With HSE06, we obtain for AuAgF6 (space group R-3) a calculated minimum direct band gap of 1.726 eV.